DFT results

With r²SCAN, we obtain for cubic GaN doped with magnesium to a concentration of 10^15.8 cm⁻³ and annealed at 800 °C after growth at 900 °C, anion share 1 and a hydrogen pressure of 10^−1 bar (remark: hydrogen from H2 or its compound with the anion, whichever gives it the lower chemical potential) a Fermi level at 300 K of 0.250 eV and an acceptor level of 0.127 eV.